First-principles data

ZnBaGe, (11-20)-cut slab, about 9 Å thick, with strontium in place of the outermost barium by GGA-PBEsol => mean distance to the nearest neighbour 2.706 Å, height between the outermost atoms 6.548 Å, distance from a replaced site to the nearest atom of the rest of the film 3.275 Å
TaPt5 (Cmmm), (010) surface, 17.7 Å film by r²SCAN => mean distance to the nearest neighbour 2.720 Å, distance between the film's outermost nuclei 15.54 Å, shortest distance between two atoms 2.682 Å
(110)-oriented InHfSc2 surface (#123), 4.6 Å thick film by r²SCAN => mean distance to the nearest neighbour 2.977 Å, distance between the film's outermost nuclei 2.317 Å, shortest distance between two atoms 2.915 Å
Ag5Sn (C2/m), (010) surface, 8.8 Å film by r²SCAN => mean distance to the nearest neighbour 2.814 Å, distance between the film's outermost nuclei 7.098 Å, shortest distance between two atoms 2.774 Å
(110)-oriented AlZn3Zr4 surface (#123), 10.8 Å thick film by r²SCAN => mean distance to the nearest neighbour 2.861 Å, distance between the film's outermost nuclei 8.956 Å, shortest distance between two atoms 2.812 Å
(11-20)-oriented GaAuZr surface (#186), 8.7 Å thick film by r²SCAN => mean distance to the nearest neighbour 2.681 Å, distance between the film's outermost nuclei 7.003 Å, shortest distance between two atoms 2.514 Å
MnFeB2 (Amm2), (010) surface, 7.2 Å film by r²SCAN => mean distance to the nearest neighbour 1.951 Å, distance between the film's outermost nuclei 5.901 Å, shortest distance between two atoms 1.715 Å
(001)-oriented SrGeN2 surface (#14), 7.9 Å thick film by HSE => mean distance to the nearest neighbour 1.969 Å, distance between the film's outermost nuclei 6.854 Å, shortest distance between two atoms 1.773 Å
(100)-oriented Pd3Pt4 surface (#71), 5.5 Å thick film by r²SCAN => mean distance to the nearest neighbour 2.657 Å, distance between the film's outermost nuclei 4.380 Å, shortest distance between two atoms 2.628 Å
(100)-oriented Ni3CoFe2 surface (#65), 3.5 Å thick film by r²SCAN => mean distance to the nearest neighbour 2.390 Å, distance between the film's outermost nuclei 1.923 Å, shortest distance between two atoms 2.387 Å
(10-10)-oriented PdCa3Ba surface (#194), 14.1 Å thick film by r²SCAN => mean distance to the nearest neighbour 3.115 Å, distance between the film's outermost nuclei 12.42 Å, shortest distance between two atoms 2.837 Å
InTeS (Cmcm), (001) surface, 14.2 Å film by GGA-PBEsol => mean distance to the nearest neighbour 2.697 Å, distance between the film's outermost nuclei 11.50 Å, shortest distance between two atoms 2.586 Å